- SiO2, (001) film, about 8 Å thick: PBE electron affinity 4.37 eV